First-principles data

Calculations on the etch step (*Ge)GeI3 + H(g) → *Ge• + GeHI3(g) (H• breaking the last Ge-Ge back bond) on Ge(111):H (1 H per top Ge) (A_cell = 1.25 nm²) with HSE06-D3(BJ)//r²SCAN+rVV10 with a ωB97M-V cluster correction (remark: not checked against measurements) yield an adsorption energy before reaction (negative if bound) of 0.05 eV.